Calculated properties

Formula, Space group, Method, Average volume per atom [Å^3/atom]
NaSbSe2, R-3m, GGA-PBEsol, 25.3